Relaxed structures from a DFT study of these cases:
- an O vacancy with added 2 H near the interface of Al2O3 on Ga-terminated GaAs(001)
- an O vacancy near the interface of Al2O3 on Ga-terminated GaAs(001)

They can include metastable forms and reference structures, such as a clean host or a free molecule. Learned potentials proposed many of the starting structures, and made any amorphous part.

A periodic cell (Al56As48Ga56H4O94, charge +2), relaxed in r2SCAN:
258
Lattice="11.3358 0 0 0 11.3358 0 -0.0466 0.1965 31.2178" pbc="T T T"
Ga 8.659 8.694 0.17
Ga 8.164 2.734 0.268
O 1.754 4.098 0.257
Ga 5.79 5.483 0.336
Ga 2.572 8.814 0.252
Ga 0.122 11.244 0.322
Ga 5.267 0.467 0.508
Ga 2.863 2.901 0.999
As 9.812 4.281 1.39
As 1.258 7.14 1.481
As 7.056 7.254 1.484
As 4.099 10.049 1.716
As 9.889 10.049 1.748
As 1.331 1.326 1.914
As 6.968 1.451 1.884
As 4.37 4.432 1.974
Ga 8.45 5.727 2.913
Ga 11.213 2.95 2.991
Ga 2.687 5.83 3.042
Ga 5.601 8.589 3.002
Ga 11.29 8.52 3.052
Ga 8.443 0.028 3.203
Ga 5.7 2.951 3.339
Ga 2.774 11.337 3.298
As 9.841 7.107 4.443
As 9.841 1.546 4.511
As 1.321 4.33 4.451
As 4.156 7.212 4.468
As 6.991 9.938 4.533
As 4.196 1.492 4.616
As 7.132 4.42 4.574
As 1.314 9.909 4.585
Ga 11.25 0.079 5.907
Ga 2.728 2.928 5.931
Ga 11.255 5.726 5.892
Ga 5.582 5.783 5.888
Ga 8.434 8.512 5.901
Ga 5.614 0.054 5.975
Ga 8.467 2.933 5.969
Ga 2.775 8.56 5.97
As 4.181 4.344 7.321
As 1.337 7.13 7.344
As 9.84 9.973 7.314
As 1.33 1.479 7.352
As 7.031 1.502 7.358
As 9.871 4.33 7.38
As 6.998 7.148 7.36
As 4.182 9.985 7.383
Ga 8.445 0.057 8.732
Ga 5.58 2.909 8.742
Ga 2.77 5.742 8.743
Ga 11.261 8.568 8.738
Ga 2.755 0.066 8.768
Ga 11.255 2.887 8.768
Ga 8.41 5.717 8.764
Ga 5.603 8.574 8.777
As 1.357 4.311 10.141
As 4.184 1.478 10.178
As 9.838 1.454 10.192
As 6.99 4.303 10.206
As 4.164 7.168 10.189
As 9.821 7.161 10.164
As 1.347 9.962 10.197
As 7.036 10.001 10.168
Ga 2.739 2.893 11.544
Ga 11.272 5.736 11.507
Ga 8.378 2.829 11.598
Ga 5.575 5.757 11.588
Ga 2.776 8.575 11.644
Ga 8.416 8.574 11.585
Ga 5.622 11.396 11.577
Ga 11.265 11.377 11.592
As 9.875 4.284 12.895
As 1.376 1.455 12.99
As 4.12 4.321 12.959
As 1.317 7.099 13.016
As 6.94 7.235 13.023
As 4.25 10.004 13.048
As 9.853 9.953 13.037
As 6.971 1.429 13.101
Ga 8.426 5.722 14.172
Ga 11.226 2.844 14.319
Ga 2.897 0.155 14.415
Ga 5.479 2.929 14.39
Ga 2.755 5.711 14.421
Ga 0.022 8.608 14.421
Ga 8.396 11.268 14.482
Ga 5.513 8.562 14.606
As 6.971 4.433 15.578
As 9.773 7.105 15.733
As 9.831 1.45 15.777
As 1.565 9.99 15.781
As 1.375 4.1 15.859
As 4.122 1.629 16
As 3.955 7.149 15.951
As 7.064 9.916 16.105
Ga 11.125 5.501 16.844
Ga 8.191 2.858 16.863
Ga 0.194 0.211 16.969
Ga 5.603 5.777 17.073
Ga 5.809 0.38 17.238
Ga 8.188 7.996 17.366
Ga 2.412 2.677 17.65
Ga 2.745 8.753 17.668
O 6.984 1.768 17.883
O 6.667 7.115 17.973
H 0.97 7.901 18.012
H 5.037 4.684 18.069
O 1.261 1.245 18.194
O 8.716 3.659 18.426
O 11.148 10.425 18.43
O 4.366 8.48 18.627
O 10.927 5.28 18.745
O 4.785 11.275 18.716
Al 11.116 8.745 18.849
O 9.515 7.862 18.89
O 2.806 3.925 19.011
H 10.383 6.067 18.956
O 2.346 10.024 19.216
Al 7.526 2.416 19.498
Al 5.823 7.653 19.546
Al 1.122 11.318 19.562
Al 9.958 3.818 19.707
Al 4.063 9.806 19.817
Al 5.201 0.837 20.138
O 6.412 3.803 20.07
Al 4.433 4.092 20.062
O 0.354 3.287 20.234
Al 1.541 4.771 20.237
O 4.909 6.084 20.193
O 6.918 0.789 20.33
O 9.125 2.298 20.315
O 1.892 6.623 20.25
O 7.336 6.935 20.417
O 6.089 9.344 20.424
Al 8.871 7.7 20.622
O 0.034 8.641 20.604
O 4.354 2.292 20.692
O 9.061 4.942 20.836
Al 7.237 5.219 20.818
O 10.917 11.303 20.774
O 1.858 0.968 20.949
Al 3.486 6.744 21.053
O 8.764 9.398 21.054
O 3.866 8.479 21.152
Al 7.338 10.521 21.205
O 4.266 11.07 21.199
O 3.105 4.686 21.291
Al 9.743 1.125 21.366
Al 0.596 7.116 21.43
Al 0.89 2.287 21.604
O 0.316 5.327 21.595
Al 10.418 9.828 21.606
Al 3.368 1.256 21.844
O 9.908 7.154 22.041
O 8.586 0.234 22.229
Al 5.038 9.291 22.287
Al 10.002 5.28 22.402
O 6.77 5.227 22.523
O 10.773 1.936 22.558
O 2.168 2.773 22.774
O 6.481 10.349 22.835
O 3.56 6.581 22.914
O 1.075 7.693 23.03
O 6.06 7.887 23.039
Al 3.02 4.508 23.066
O 6.682 2.124 23.258
O 9.026 3.881 23.286
O 10.773 9.7 23.324
Al 5.411 6.202 23.355
O 3.985 0.893 23.468
Al 7.232 3.809 23.516
O 4.663 4.394 23.634
O 3.741 9.423 23.609
Al 7.671 0.35 23.766
Al 2.659 7.944 23.839
Al 10.663 7.634 23.858
Al 9.849 2.486 23.99
O 10.671 5.83 24.01
Al 7.163 8.852 24.12
O 1.491 0.7 24.257
Al 5.353 1.629 24.293
Al 0.395 10.672 24.49
Al 3.094 10.916 24.468
Al 1.548 2.581 24.614
O 2.048 4.447 24.561
O 8.269 10.19 24.562
O 8.796 7.811 24.68
O 8.786 1.402 24.818
O 11.171 3.105 24.936
O 1.782 9.69 25.021
O 5.309 6.306 25.099
O 6.442 0.501 25.207
O 6.845 4.239 25.158
Al 5.041 4.466 25.449
Al 10.882 4.819 25.406
O 4.707 2.661 25.535
O 2.333 7.189 25.489
Al 9.491 9.394 25.531
O 11.037 8.186 25.579
O 6.127 8.966 25.634
O 10.621 10.786 25.835
O 4.004 11.412 25.938
Al 2.255 5.465 26.041
O 9.401 5.15 26.318
Al 1.345 8.473 26.261
Al 7.816 1.15 26.425
O 2.037 2.31 26.368
Al 5.865 7.349 26.371
Al 5.663 10.536 26.396
Al 8.969 7.099 26.524
Al 3.718 1.746 26.619
Al 7.626 4.576 26.731
O 3.762 4.865 26.653
O 0.634 5.239 26.739
O 7.348 6.514 26.833
O 7.937 2.785 27.024
O 8.874 8.907 27.104
O 4.617 7.241 27.598
Al 10.56 11.104 27.568
O 6.714 11.489 27.608
O 9.101 0.704 27.796
Al 0.874 2.311 27.782
O 6.043 4.53 27.776
O 2.098 9.025 27.773
O 4.829 9.847 27.858
O 0.722 0.565 28.027
O 10.681 3.173 27.984
O 9.964 6.922 28.002
Al 10.406 5.177 28.112
O 4.351 1.671 28.236
Al 4.496 5.546 28.273
Al 9.022 2.647 28.424
Al 3.752 8.538 28.412
O 11.016 9.703 28.508
O 8.612 4.519 28.716
Al 9.663 8.553 28.782
Al 4.805 11.304 28.81
Al 1.427 10.354 28.94
O 1.873 2.855 29.122
O 2.989 5.43 29.082
Al 7.689 11.454 29.231
Al 6.935 4.842 29.285
O 3.015 11.296 29.324
Al 3.135 1.727 29.555
O 0.087 5.336 29.599
O 5.656 6.002 29.736
O 8.431 9.843 29.716
Al 1.712 4.591 29.801
O 8.285 1.848 29.873
O 3.532 8.495 30.09
O 6.009 11.445 30.094
H 10.771 0.941 30.396
O 9.783 7.724 30.478
O 1.165 10.126 30.717
O 6.908 4.214 30.922
O 3.948 1.974 31.072
Ga 10.851 6.258 31.154

A periodic cell (Al56As48Ga56H4O94), relaxed in r2SCAN:
258
Lattice="11.3358 0 0 0 11.3358 0 -0.0466 0.1965 31.2178" pbc="T T T"
Ga 8.659 8.713 0.164
Ga 2.589 8.83 0.235
Ga 8.166 2.752 0.26
O 1.728 4.097 0.27
Ga 5.794 5.513 0.321
Ga 0.132 11.258 0.31
Ga 5.273 0.483 0.481
Ga 2.866 2.909 0.981
As 9.816 4.302 1.377
As 1.265 7.164 1.47
As 7.061 7.274 1.481
As 4.108 10.068 1.701
As 9.895 10.067 1.738
As 1.337 1.337 1.904
As 6.967 1.466 1.872
As 4.37 4.45 1.949
Ga 8.455 5.745 2.901
Ga 11.219 2.97 2.968
Ga 2.689 5.845 3.02
Ga 11.293 8.538 3.039
Ga 5.607 8.61 2.987
Ga 8.447 0.048 3.186
Ga 5.699 2.97 3.317
Ga 2.78 11.35 3.283
As 1.323 4.347 4.428
As 9.843 7.127 4.428
As 4.159 7.228 4.442
As 9.847 1.565 4.488
As 6.993 9.96 4.512
As 4.196 1.511 4.595
As 7.131 4.438 4.554
As 1.318 9.925 4.57
Ga 11.249 0.096 5.889
Ga 2.727 2.945 5.912
Ga 8.473 2.953 5.947
Ga 11.257 5.739 5.871
Ga 5.579 5.803 5.869
Ga 8.431 8.535 5.883
Ga 2.778 8.569 5.95
Ga 5.615 0.073 5.954
As 1.326 1.499 7.327
As 7.033 1.523 7.323
As 4.176 4.365 7.294
As 1.339 7.14 7.314
As 6.995 7.171 7.332
As 9.835 9.994 7.29
As 9.876 4.348 7.356
As 4.183 9.997 7.352
Ga 2.749 0.073 8.736
Ga 8.443 0.089 8.711
Ga 5.589 2.937 8.709
Ga 2.757 5.748 8.73
Ga 8.412 5.743 8.735
Ga 11.255 8.571 8.705
Ga 11.257 2.905 8.758
Ga 5.598 8.591 8.761
As 4.189 1.496 10.111
As 1.349 4.325 10.137
As 9.834 7.162 10.135
As 1.322 9.974 10.144
As 7.044 10.019 10.133
As 9.822 1.492 10.171
As 6.999 4.334 10.164
As 4.153 7.177 10.158
Ga 5.629 0.1 11.522
Ga 2.757 2.887 11.509
Ga 11.238 5.72 11.534
Ga 8.447 8.601 11.548
Ga 8.396 2.907 11.599
Ga 5.576 5.771 11.559
Ga 2.719 8.563 11.593
Ga 11.24 11.386 11.554
As 1.354 1.462 12.911
As 4.149 4.305 12.91
As 6.984 7.242 12.95
As 4.185 10.048 12.911
As 6.969 1.488 13.034
As 9.864 4.302 12.981
As 1.273 7.115 12.999
As 9.857 9.971 13.018
Ga 2.817 0.133 14.34
Ga 2.681 5.618 14.331
Ga 8.425 5.804 14.282
Ga 11.289 2.805 14.37
Ga 5.503 2.942 14.403
Ga 5.512 8.638 14.374
Ga 8.427 11.389 14.409
Ga 11.304 8.598 14.476
As 7.017 4.373 15.646
As 4.121 7.045 15.635
As 9.874 1.392 15.829
As 1.335 4.197 15.843
As 1.629 9.92 15.761
As 3.98 1.665 15.881
As 9.837 7.127 15.877
As 6.883 10.131 15.889
Ga 8.93 3.468 16.792
Ga 7.888 8.162 16.834
Ga 10.733 5.033 16.992
Ga 5.629 5.778 17.03
Ga 0.198 11.372 17.023
Ga 5.485 0.407 17.218
Ga 2.938 8.317 17.296
Ga 2.286 2.671 17.577
O 6.601 7.271 17.792
H 1.475 7.818 17.99
H 4.884 4.965 18.131
O 1.213 1.207 18.197
O 6.11 1.722 18.434
O 11.145 10.288 18.48
O 8.572 3.377 18.587
O 4.239 8.343 18.627
O 4.55 10.993 18.64
O 11.09 4.989 18.882
O 2.724 3.77 19.032
H 10.624 6.562 19.01
Al 0.561 8.822 19.181
O 10.393 7.501 19.256
O 2.059 9.951 19.427
Al 5.94 7.718 19.499
Al 7.357 2.413 19.592
Al 0.998 11.406 19.646
Al 3.794 9.676 19.774
Al 5.316 0.693 19.853
Al 9.848 3.826 19.854
Al 4.308 3.751 20.097
O 6.231 3.839 20.143
Al 1.244 4.752 20.081
O 7.54 6.957 20.135
O 1.858 6.612 20.265
O 6.984 0.575 20.397
O 0.208 3.135 20.414
O 5.186 6.292 20.377
O 6.143 9.23 20.464
O 4.358 2.046 20.629
Al 9.112 7.535 20.585
O 8.856 2.451 20.673
Al 6.973 5.386 20.772
O 10.827 11.413 20.752
O 9.013 5.068 20.892
O 0.272 8.828 20.944
O 8.863 9.273 20.942
Al 3.531 6.664 20.999
O 1.847 0.915 21.063
O 4.331 10.89 21.115
O 3.237 4.697 21.226
O 3.758 8.437 21.155
Al 7.411 10.36 21.195
Al 9.659 1.185 21.441
Al 0.616 7.13 21.533
O 0.325 5.31 21.644
Al 3.473 0.981 21.727
Al 10.381 9.914 21.67
Al 0.873 2.221 21.751
O 10.003 7.171 22.135
Al 5.017 9.282 22.18
O 8.695 11.377 22.283
Al 9.997 5.291 22.441
O 6.776 5.281 22.538
O 10.746 1.832 22.705
O 6.518 10.284 22.84
O 2.072 2.898 22.85
O 3.537 6.54 22.906
Al 2.982 4.542 23.023
O 6.021 7.879 23.033
O 6.709 2.121 23.218
O 1.092 7.635 23.165
O 9.04 3.893 23.345
Al 5.384 6.202 23.323
O 3.995 0.848 23.407
O 10.737 9.72 23.42
Al 7.243 3.826 23.466
O 4.642 4.374 23.596
O 3.729 9.421 23.596
Al 7.676 0.314 23.753
Al 2.702 7.913 23.835
Al 10.687 7.634 23.901
Al 9.845 2.501 24.068
O 10.66 5.827 24.071
Al 7.114 8.874 24.098
Al 5.346 1.646 24.217
O 1.513 0.739 24.283
Al 0.392 10.726 24.518
Al 3.082 10.913 24.456
Al 1.556 2.647 24.63
O 2.072 4.514 24.607
O 8.212 10.195 24.649
O 8.805 7.822 24.704
O 8.755 1.401 24.841
O 11.172 3.118 25.017
O 6.812 4.212 25.133
O 5.273 6.29 25.079
O 1.771 9.746 25.069
O 6.406 0.522 25.183
Al 4.995 4.456 25.384
O 4.668 2.651 25.475
Al 10.9 4.834 25.454
O 2.392 7.229 25.54
Al 9.5 9.407 25.518
O 11.041 8.182 25.641
O 6.084 8.958 25.622
O 10.61 10.816 25.864
O 3.988 11.41 25.934
Al 2.28 5.502 26.071
Al 5.841 7.338 26.34
Al 1.361 8.498 26.263
Al 7.785 1.17 26.409
O 2.042 2.334 26.39
O 9.401 5.14 26.366
Al 5.642 10.54 26.356
Al 8.966 7.12 26.52
Al 3.714 1.746 26.59
Al 7.6 4.582 26.683
O 3.788 4.86 26.681
O 0.653 5.268 26.79
O 7.338 6.512 26.794
O 7.945 2.803 27.038
O 8.882 8.927 27.116
O 6.677 0.177 27.599
O 4.625 7.238 27.606
Al 10.542 11.113 27.587
O 9.07 0.702 27.824
Al 0.878 2.321 27.783
O 6.09 4.532 27.816
O 2.102 9.034 27.798
O 4.835 9.852 27.847
O 0.712 0.577 28.043
O 10.689 3.174 28.009
O 9.928 6.925 28.03
Al 10.401 5.188 28.133
O 4.362 1.7 28.208
Al 4.543 5.539 28.279
Al 9.026 2.668 28.439
Al 3.766 8.55 28.409
O 11.013 9.723 28.54
O 8.671 4.514 28.811
Al 9.661 8.566 28.775
Al 4.844 11.334 28.758
Al 1.437 10.377 28.928
O 1.872 2.858 29.136
O 3.083 5.377 29.166
Al 7.701 11.471 29.21
Al 6.989 4.871 29.303
O 3.041 11.312 29.3
Al 3.155 1.741 29.529
O 0.124 5.373 29.599
O 5.729 6.061 29.733
O 8.422 9.855 29.721
Al 1.732 4.592 29.811
O 8.288 1.86 29.887
O 3.556 8.482 30.093
O 6.017 11.467 30.078
H 10.768 0.959 30.398
O 9.792 7.745 30.49
O 1.192 10.155 30.714
O 6.896 4.225 30.936
O 3.954 1.99 31.057
Ga 10.864 6.279 31.144

A periodic cell (Al56As48Ga56H4O94, charge +2), relaxed in r2SCAN:
258
Lattice="11.3358 0 0 0 11.3358 0 -0.0466 0.1965 31.2178" pbc="T T T"
Ga 8.648 8.696 0.181
Ga 8.155 2.735 0.278
O 1.788 4.132 0.255
Ga 2.562 8.809 0.252
Ga 0.11 11.234 0.338
Ga 5.774 5.474 0.362
Ga 5.259 0.459 0.512
Ga 2.86 2.905 1.005
As 9.814 4.267 1.395
As 1.263 7.125 1.486
As 7.059 7.236 1.495
As 4.102 10.029 1.715
As 9.892 10.025 1.765
As 1.336 1.315 1.913
As 6.973 1.425 1.886
As 4.376 4.406 2.005
Ga 8.455 5.7 2.926
Ga 11.212 2.924 3.002
Ga 5.604 8.565 3.009
Ga 2.687 5.804 3.057
Ga 11.296 8.49 3.066
Ga 8.444 11.336 3.215
Ga 2.778 11.315 3.298
Ga 5.709 2.913 3.356
As 9.856 1.503 4.52
As 1.33 4.289 4.461
As 9.856 7.066 4.455
As 4.171 7.174 4.473
As 7.002 9.898 4.542
As 4.209 1.447 4.627
As 7.149 4.377 4.585
As 1.333 9.873 4.588
Ga 2.74 2.879 5.943
Ga 5.595 5.737 5.897
Ga 11.266 5.674 5.908
Ga 8.446 8.466 5.912
Ga 11.265 11.364 5.917
Ga 8.485 2.884 5.981
Ga 2.793 8.514 5.975
Ga 5.627 11.341 5.99
As 4.203 4.287 7.327
As 1.368 7.069 7.345
As 9.867 9.91 7.322
As 1.352 1.416 7.363
As 7.059 1.441 7.366
As 9.895 4.264 7.397
As 7.021 7.088 7.369
As 4.207 9.92 7.393
Ga 5.607 2.846 8.746
Ga 11.29 8.49 8.742
Ga 8.477 11.329 8.742
Ga 11.279 2.813 8.79
Ga 8.428 5.647 8.776
Ga 2.792 5.675 8.755
Ga 5.629 8.508 8.793
Ga 2.774 11.324 8.777
As 4.226 1.391 10.166
As 9.87 1.372 10.218
As 1.393 4.23 10.154
As 7.014 4.229 10.22
As 4.194 7.092 10.204
As 9.874 7.059 10.164
As 1.367 9.877 10.207
As 7.09 9.916 10.175
Ga 2.784 2.79 11.534
Ga 11.293 5.619 11.542
Ga 8.413 2.761 11.616
Ga 5.6 5.681 11.61
Ga 8.489 8.479 11.578
Ga 5.676 11.32 11.566
Ga 11.288 11.273 11.624
Ga 2.788 8.48 11.654
As 1.416 1.364 12.984
As 4.148 4.211 12.96
As 9.904 4.169 12.953
As 1.33 7.001 13.036
As 7.046 7.121 13.007
As 4.291 9.923 13.011
As 7.017 1.343 13.109
As 9.902 9.822 13.08
Ga 8.531 5.673 14.265
Ga 11.273 2.701 14.366
Ga 5.543 2.861 14.398
Ga 2.664 5.49 14.408
Ga 2.961 11.422 14.386
Ga 0.019 8.429 14.52
Ga 5.644 8.513 14.496
Ga 8.416 11.146 14.484
As 7.102 4.272 15.62
As 4.216 6.852 15.681
As 1.735 9.83 15.733
As 9.937 1.192 15.822
As 1.217 4.069 15.918
As 9.81 6.974 15.893
As 4.134 1.607 15.994
As 7.044 9.867 16.112
Ga 8.437 2.756 16.889
Ga 0.346 11.273 17.008
Ga 5.735 5.612 17.096
Ga 5.831 0.391 17.23
Ga 10.82 5.189 17.21
Ga 3.122 8.308 17.185
Ga 8.174 7.985 17.41
Ga 2.35 2.651 17.58
O 7.109 1.824 17.935
O 9.502 3.923 17.926
O 6.612 7.046 17.972
H 1.698 7.794 17.96
H 4.993 4.597 18.085
O 1.26 1.097 18.245
O 0.011 9.894 18.404
H 10.435 9.524 18.541
O 4.343 8.514 18.572
O 4.703 11.317 18.69
O 9.237 8.163 18.881
O 2.727 3.885 18.979
O 0 5.254 18.998
Al 1.175 8.639 19.37
Al 5.809 7.649 19.528
Al 7.35 2.328 19.626
Al 10.089 3.942 19.632
O 2.24 10.039 19.594
Al 1.131 11.444 19.747
Al 4.083 9.82 19.788
O 6.457 3.837 20.033
Al 4.295 4.189 19.991
Al 5.066 0.875 20.124
O 9.062 2.391 20.053
Al 1.347 4.73 20.091
O 4.796 6.094 20.141
O 0.304 3.176 20.328
O 1.795 7.066 20.285
O 6.089 9.402 20.311
O 6.776 0.81 20.364
O 7.282 6.945 20.456
Al 8.825 7.79 20.541
O 10.809 11.377 20.596
O 4.291 2.37 20.698
O -0.007 8.697 20.708
O 9.061 4.911 20.796
Al 7.267 5.23 20.828
Al 3.407 6.802 21.046
O 1.811 0.999 21.128
O 3.949 8.496 21.119
Al 9.684 1.264 21.223
O 2.92 4.853 21.2
O 8.699 9.421 21.209
Al 7.279 10.532 21.189
O 4.221 11.11 21.208
Al 0.433 7.135 21.529
O 0.34 5.332 21.637
Al 10.364 9.926 21.577
Al 0.862 2.339 21.74
Al 3.361 1.327 21.904
O 9.867 7.133 22.014
O 8.521 0.378 22.128
Al 4.98 9.337 22.327
Al 9.971 5.273 22.374
O 10.689 1.931 22.54
O 6.734 5.245 22.516
O 2.167 2.869 22.823
O 6.436 10.389 22.818
O 3.463 6.65 22.904
Al 2.899 4.649 23.027
O 6.012 7.93 23.028
O 0.963 7.711 23.119
O 6.633 2.16 23.252
O 8.981 3.882 23.259
Al 5.362 6.243 23.322
O 10.772 9.892 23.276
O 3.971 0.909 23.491
Al 7.197 3.836 23.513
O 4.564 4.478 23.569
O 3.663 9.459 23.607
Al 7.654 0.395 23.721
Al 10.571 7.609 23.901
Al 2.566 7.993 23.872
Al 9.812 2.5 23.983
O 10.591 5.819 24.012
Al 7.144 8.886 24.087
O 1.478 0.787 24.287
Al 5.332 1.647 24.312
O 8.26 10.223 24.5
Al 0.358 10.768 24.486
Al 3.049 10.963 24.492
O 1.987 4.542 24.58
Al 1.546 2.668 24.659
O 8.764 7.844 24.661
O 8.749 1.426 24.809
O 11.139 3.131 24.919
O 1.727 9.755 25.038
O 6.773 4.267 25.145
O 5.258 6.351 25.065
O 6.427 0.524 25.201
Al 4.963 4.516 25.383
Al 10.841 4.835 25.42
O 4.643 2.709 25.502
O 2.285 7.25 25.529
Al 9.457 9.444 25.526
O 10.979 8.228 25.584
O 6.109 9.003 25.609
O 10.586 10.832 25.842
O 3.983 11.458 25.947
Al 2.212 5.525 26.083
O 9.353 5.172 26.323
Al 5.826 7.382 26.343
Al 1.284 8.537 26.28
Al 7.792 1.176 26.422
O 2.015 2.375 26.403
Al 5.643 10.564 26.392
Al 8.926 7.132 26.531
Al 3.696 1.795 26.63
O 3.739 4.907 26.635
Al 7.568 4.603 26.719
O 0.581 5.274 26.756
O 7.303 6.54 26.8
O 7.909 2.815 27.013
O 8.831 8.939 27.093
O 6.692 0.177 27.602
O 4.605 7.268 27.593
Al 10.537 11.139 27.576
O 9.073 0.732 27.792
Al 0.849 2.339 27.811
O 6.023 4.553 27.793
O 2.073 9.063 27.78
O 4.804 9.871 27.845
O 0.701 0.592 28.039
O 10.652 3.194 27.987
O 9.917 6.95 28.007
Al 10.368 5.204 28.126
O 4.336 1.703 28.241
Al 4.478 5.572 28.27
Al 8.989 2.676 28.423
Al 3.729 8.561 28.404
O 10.991 9.723 28.494
O 8.589 4.538 28.735
Al 9.631 8.583 28.787
Al 4.784 11.326 28.805
Al 1.409 10.379 28.949
O 2.934 5.474 29.022
O 1.856 2.877 29.146
Al 7.668 11.471 29.232
Al 6.908 4.847 29.305
O 2.997 11.322 29.322
Al 3.123 1.749 29.568
O 0.062 5.353 29.607
O 8.415 9.857 29.718
Al 1.697 4.624 29.802
O 5.612 5.992 29.76
O 8.26 1.863 29.869
O 3.52 8.51 30.081
O 5.991 11.453 30.086
H 10.743 0.926 30.414
O 9.773 7.74 30.479
O 1.153 10.123 30.718
O 6.893 4.213 30.937
O 3.948 1.978 31.079
Ga 10.834 6.271 31.167
